- ordered PdGe0.5Si0.5 (No. 11): DFT (LDA) (remark: doubtful: it includes the strain energy of another functional's geometry) energy of formation -0.54 eV per atom
- Nb2VSnO8 (No. 44): DFT (LDA) volume 11.3 Å³ per atom
- Mn2SSe (R-3m): DFT-PBEsol largest spin moment on one atom 3.906 μB
- InGa2AlP4 (No. 38): PW91 mean electron mass 0.20 electron masses